DFT results

* AlWO₄ (P2₁/c, monoclinic), (0 1 0) surface plane, t_film = 9.0 Å: PET-OMAD-S (machine-learned potential) surface energy 1.2 J/m²